[DD-PBE0 on HSE06 geometries] hexagonal lanthana, Sc on the La site (Sc_La), charge -1, spin 1/2, about Cs symmetry, nucleus: La with 7 O at 2.36 to 2.84 Å, 5.34 Å from the atom with the most spin (remark: hardly checked against measurements for such a metal; the cell is far too small for this state; the orbital term is left out, and may be large; the isotropic part lacks core polarization): isotropic hyperfine constant a_iso of ¹³⁹La = -10.4 MHz, b(¹³⁹La) (A∥ = a_iso + 2b) = 3.72 MHz
[r2SCAN+rVV10 + harmonic transition-state theory on rescaled rev-vdW-DF2 geometries and vibrations] outward transport of sulfur atoms at the NbSi2 (10-12) facet terminated by silicon, S coverage 1.0 nm⁻², lowest-energy subsurface site (depth ≤ 2.15 Å) → lowest-energy adsorption site (remark: not checked against measurements; a host atom moved far off its site; metastable, as a structure with a displaced host atom lies over 1 eV lower; a lower route may have been missed; rough, as the saddle is mainly a motion of other atoms; the saddle leads to a state with a displaced host atom): rate constant at 200 °C expressed as log₁₀(k/s⁻¹) = 10.5, rate constant at 300 °C expressed as log₁₀(k/s⁻¹) = 10.9, rate constant at 400 °C expressed as log₁₀(k/s⁻¹) = 11.2
[DD-r2SCAN] rhombohedral LaAlO3 in R-3c, Ti on Al's site, in its lowest form at each charge (remark: rough, as the host's stress is far from linear; not checked against measurements): trace of the relaxation volume tensor for q = +1, E_F at the VBM = 5.5 Å³, relaxation volume of the defect with charge +1, electron chemical potential at the CBM = 4.2 Å³, biaxial strain coefficient of the formation energy ((001) plane, tensile strain positive) in charge state +1, Fermi energy at the valence-band maximum = -120 meV/%, rate of change of formation energy with axial tensile strain, stress applied along [100] only, charge +1, electron chemical potential at the valence band maximum = -28 meV/%
[DFT-r2SCAN] interstitial Ir in amorphous Y2Si2O7, +3 charge state, Fermi level at the middle of the gap, averaged over supercells using the most stable site in each (remark: not checked against measurements; a learned potential made the glass; the glass settled further in some cells): incorporation energy with respect to bulk Ir = 4.92 eV, dissolution energy with respect to a free Ir atom = -2.18 eV
[BEEF-vdW on rev-vdW-DF2 geometries] (111) face of bare palladium, ordered monolayer of the amine C8H19N (R-NH2 → RNH2*, R = octyl), packing density 5.09 molecules/nm², 1 per supercell (remark: this kind of calculation missed its lab check; r2SCAN+rVV10's magnetism here may be an artefact; such changes were mostly too negative): work-function modification Δϕ due to the coating = -3.14 eV
[TASK on r2SCAN+rVV10 geometries] 2H-MoS2 (P63/mmc) with Tc on 4.17% of the Mo sites (7.7×10²⁰ cm⁻³), bulk layered crystal, periodic array of neutral dopants, at the undoped r2SCAN+rVV10 lattice, site symmetry mm2, no spin-orbit coupling (remark: not checked against measurements; another form is close in energy, and other methods may prefer it): mean energy of the majority-spin Tc d level in the conduction band above the valence band edge = 1.29 eV, lower band edge of the majority-channel Tc d resonance in the conduction band with respect to the VBM = 1.20 eV, E_top − E_VBM of the majority-spin Tc d resonance in the conduction band = 1.39 eV, occupation of the Tc d level in the conduction band in the majority-spin channel = 0.0 %, Tc contribution to the Tc d level in the conduction band, majority-spin channel = 27 %
[DFT-HSE06] rutile titania, Ag on the Ti site (Ag_Ti), charge 0, spin 1/2, about D2h symmetry, nucleus: Ti with 6 O at 1.92 to 2.02 Å, 2.97 Å from the atom with the most spin, mean of 2 alike (remark: hardly checked against measurements for such a metal; this charge is never the stable one): A_iso(⁴⁷Ti) = 0.82 MHz, axial component of the ⁴⁷Ti hyperfine tensor, (A∥ − a_iso)/2 = 0.19 MHz
[DD-RSH-CAM] CdMg3Te4 in P-43m, Co interstitial (Co_i), ordered alloy (remark: a lower state may be missing; this method missed its lab check on levels): emission FWHM at 300 K for hole capture in charge state +1 = 0.32 eV
[DFT-r2SCAN] C on O's site with added H near the interface of amorphous SiO2 on β-Ga2O3(-201), 3.2 Å deep, β-Ga2O3 side of interface 1 (remark: one site in one model; not checked against measurements): energy gain on capture of a free H atom (positive if bound) without change of the charge state +1 = 3.58 eV, energy gain on capture of a free H atom (positive if bound) without change of the charge state 0 = 3.53 eV
[r2SCAN on HSE06 geometries] monoclinic ZrO2 in P21/c, Al on Zr's site next to N on O's site, charge +3, spin 1/2, on the O site with 3 Zr at a mean 2.09 Å, about C1 symmetry, nucleus: O with 1 Al at 1.84 Å and 3 Zr at 2.21 to 2.28 Å, 2.63 Å from the atom with the most spin (remark: in a test radical the isotropic part was over 25% off the all-electron value): isotropic ¹⁷O HFCC = -3.31 MHz, uniaxial hyperfine constant b of the oxygen-17 nucleus (A∥ = a + 2b) = -2.45 MHz
[DFT-HSE06] O vacancy near the interface of monoclinic ZrO2(001) on amorphous SiO2, in monoclinic ZrO2, 5.9 Å from interface 2, at a 3-Zr coordinated site (remark: one site in one model; this method missed its lab check): A_iso(91Zr) of the atom with the highest spin population, q = +1 = -78.9 MHz
[optB88-vdW//rev-vdW-DF2] *SiFCH3 → *SiCH3 + *F over Pt(111) (remark: not checked against measurements): ΔE_rxn (species adsorbed separately) = 1.61 eV
[r2SCAN+rVV10] h-BN-like ZnO with 8.33% Ca substitution on the cation sublattice, layers constrained to be planar, Zn44Ca4O48 SQS supercell, one configuration, coherent with wurtzite (0001) at -2% biaxial strain: mean Zn charge state from Bader partitioning, positive for electron loss = 1.27 e, mean Ca charge state from Bader partitioning, positive for electron loss = 1.54 e, mean O charge state from Bader partitioning, positive for electron loss = -1.29 e
[LAK on r2SCAN geometries] amorphous In-Ga-Zn-O (In:Ga:Zn = 10:1:1), O atom (bonded to 3 In and 1 Zn; 3.50 Å from the defect) at interstitial H (charge -1; as a hydroxyl; nearest metals In at 2.6 Å, In at 2.6 Å, In at 2.8 Å, In at 2.9 Å and Zn at 2.9 Å) (remark: such values missed their lab check; a learned potential made the glass; metals trap two of the electrons, and in HSE06 such forms are almost never as stable as charge +1; includes a lasting rearrangement of the glass): ¹⁷O NMR quadrupolar coupling parameter C_Q = 3.74 MHz
[r2SCAN+rVV10] initially bare Au(100), after adsorbing 11.9 H per nm², 1.34 nm² cell: average Bader charge, before surface modification, on surface Au atoms that receive 2 added H = -0.05 e, q_Au from Bader analysis, averaged over surface Au with 2 bonded added H, after modification = 0.07 e, mean d(Au–Au) of intact back bonds, pre-modification, surface Au receiving 2 added H = 2.891 Å, final mean length of surviving Au–Au back bonds at surface Au coordinated by 2 added H = 2.917 Å
[HISS] one Cl atom replacing one O atom in amorphous In-Ga-Zn oxide (In:Ga:Zn atomic ratio 5:1:3), site-averaged (remark: a learned potential made the glass; not checked against measurements; a lower hop is often missed; one hop doesn't show how mobile it is): lowest single-jump migration energy of Cl (charge +1) = 1.26 eV
[DFT-r2SCAN] amorphous In-Ga-Zn-O (In:Ga:Zn = 1:3:2), Zn atom (bonded to 5 O; 3.83 Å from the defect) at interstitial H (charge -1; as a hydroxyl; nearest metals Ga at 2.4 Å, Zn at 2.4 Å, In at 2.7 Å, Ga at 3.0 Å and Ga at 3.0 Å) (remark: such values missed their lab check; a learned potential made the glass; metals trap two of the electrons, and in HSE06 such forms are almost never as stable as charge +1): C_Q(⁶⁷Zn) = -18.1 MHz, quadrupolar asymmetry = 0.87
[DFT-r2SCAN] theta-aluminum oxide in C2/m, diffusion of the S_O-V_O complex, path: the lowest for long-range travel along one line, charge +2 (remark: not checked against measurements): migration energy ΔE_m = 2.23 eV
[transition-state theory on HSE06-D3(BJ)//r2SCAN+rVV10] Si(110) with each surface Si atom capped by one hydrogen atom, reaction Si-H* + AlMe3 → Si-AlMe2* + CH4 (ligand exchange on a hydrogen-ended surface), calculated in a cell of 1.25 square nanometers (remark: not checked against measurements): log10(k/s⁻¹) from the adsorbed state at 300 °C = 3.0, log10(k/s⁻¹) from the adsorbed state at 400 °C = 4.5
[r2SCAN+rVV10//rev-vdW-DF2] Al(CH3CH(CH2)CH3)2Cp adsorbed on Al/Cu-terminated θ-CuAl2(101) (remark: the same calculation in rev-vdW-DF2 missed its lab check on binding energies): adsorption free energy in the harmonic approximation at 200 °C and 10 Pa = -0.14 eV, adsorption free energy in the harmonic approximation at 300 °C and 10 Pa = 0.16 eV, adsorption free energy in the harmonic approximation at 400 °C and 10 Pa = 0.46 eV
[harmonic transition-state theory on RPBE//rev-vdW-DF2] transformation of surface-bound Mo(NH)Br4 into surface-bound Mo(HBr)NBr3 on the Mo/N-terminated (001) facet of β-phase Mo2N (remark: no saddle was found on the path): 200 °C forward rate constant, log10(k/s⁻¹) = -0.3, 300 °C forward rate constant, log10(k/s⁻¹) = 2.5, 400 °C forward rate constant, log10(k/s⁻¹) = 4.4, log10 of the reverse rate coefficient in s⁻¹ at 300 °C = 10.9
[PBE0-D3(BJ)//ωB97X-D3(BJ)] electron-impact dissociative ionization of gaseous Mg(OH)(acac) to neutral Mg(OH) and a rearranged acac⁺ cation, with 2 electrons leaving, acac: acetylacetonato (remark: not checked against measurements): minimum energy thermochemically required for the reaction at 0 K = 13.38 eV
[optB88-vdW on rev-vdW-DF2 geometries] bare SnO2(110) in the rutile structure, ordered monolayer of the thiol C12H10S (R-SH → RS* + H*, R = biphenyl-4-yl, H* on a surface anion), packing density 2.33 molecules/nm², 1 per supercell (remark: not checked against measurements; sensitive to the slab's thickness): reaction energy per molecule relative to the uncoated surface and gas-phase molecules (negative = favorable) = -2.92 eV
[harmonic transition-state theory on rev-vdW-DF2] reaction Rh(CH2CHCHCH2)(Cp)* → Rh(cyclo[CCHCHCHCH])(CH2CHCHCH2)* + H* on Rh(111) precovered with 7.6 CO per nm², 1.57 nm² of surface per periodic cell (remark: this method missed its lab check on clean surfaces' barriers; the barrier may be too low, as DFT didn't follow the whole path; may be too fast, as any rise to the separated fragments isn't counted): log10(s_r) at 300 °C, with s_r the reactive sticking coefficient without blocking by the layer = 0.0
[DFT-r2SCAN] a-SiOₓ with x = 1.75 and one extra Ni atom, +1 charge state, Fermi level at the middle of the gap, averaged over supercells using the most stable site in each (remark: not checked against measurements; the glass is a bond-switching model): incorporation energy with respect to bulk Ni = 3.00 eV, dissolution energy with respect to a free Ni atom = -1.59 eV
[RPBE//r2SCAN+rVV10] β-ZrF4(100), ligand transfer F* + SiCl(CH3)3 → Cl* + SiF(CH3)3, which hands Cl to a top Zr atom (originally bonded to 6 F), 1.54 nm² cell (remark: r2SCAN+rVV10 missed its lab check on barriers; a lower path may exist; a more strongly bound state lies off this path): overall energy barrier, desorption included (largest energy rise from any state to any later state) = 1.18 eV
[r2SCAN+rVV10] a-Hf2Si2O5N2, one N2 molecule, min.-energy site, 1 cell, d(center–nearest atom) = 3.06 Å in pristine glass, min. contact d(N···Hf) = 2.63 Å (remark: not checked against measurements; a learned potential made the glass): solution energy (relative to the free gas, negative if bound) = -0.57 eV, ZPE correction to the solution energy = 0.04 eV
[HSE06 on r2SCAN geometries] amorphous indium zinc oxide with an atomic In:Zn ratio of 1:2, Zn atom (bonded to 4 O; 2.94 Å from the defect) at an O vacancy holding two H (charge +2; as one H on metal and a hydroxyl; the missing O was bonded to 2 In and 2 Zn; nearest metals Zn at 1.9 Å, In at 2.4 Å, Zn at 2.7 Å, In at 2.7 Å and Zn at 3.1 Å) (remark: such values missed their lab check; a learned potential made the glass; the sign means little, as η is near 1): C_Q(⁶⁷Zn) = -17.1 MHz
[DFT-HSE06] monoclinic hafnia, Sn–Sn complex (Sn_Hf–Sn_Hf), charge -1, spin 1/2, about C1 symmetry, nucleus: O with 2 Hf at 2.01 to 2.10 Å and 1 Sn at 2.06 Å, 2.06 Å from the atom with the most spin (remark: this charge is never the stable one): ¹⁷O principal hyperfine coupling constant (smallest in magnitude) = -50.1 MHz, intermediate-magnitude principal value of the ¹⁷O hyperfine tensor = -50.3 MHz, ¹⁷O HFC principal value A_ii (greatest in magnitude) = -78.2 MHz, core contribution to the ¹⁷O Fermi contact term = 6.83 MHz
[HSE06-D3(BJ)//r2SCAN+rVV10] H-covered Si(001)-2×1, neutral Sb atom on Si's site, 2.36 nm² cell (remark: r2SCAN+rVV10 missed its lab check; a state is metallic, and so sensitive to the k-mesh; its electronic state is in doubt): segregation energy L9 → L6, negative if segregation is favoured = 0.01 eV, segregation energy from the ninth atomic layer to the top atomic layer, with that site's H gone to the gas as ½ H2 (negative if favourable) = -1.22 eV
[RPBE//r2SCAN+rVV10] clean GaN(000-1)-2×2 with Ga adatoms, reaction Si2H6(g) → SiH3* + SiH3* (dissociative adsorption; SiH3 goes to the Ga adatom and SiH3 to the N rest atom) at an adatom and the nearest rest atom (bare Ga and bare N), 1.05 nm² cell (remark: not checked against measurements): energy of the product at the best site found, relative to the separated reactants = -2.51 eV
[HSE06 on r2SCAN geometries] amorphous In-Zn oxide (In:Zn = 1:3), Zn atom (bonded to 4 O; 2.38 Å from the defect) at an O vacancy (charge +2; the missing O was bonded to 4 Zn; nearest metals Zn at 2.2 Å, Zn at 2.4 Å, Zn at 2.5 Å, Zn at 2.8 Å and Zn at 3.5 Å) (remark: such values missed their lab check; a learned potential made the glass): C_Q(⁶⁷Zn) = 46.8 MHz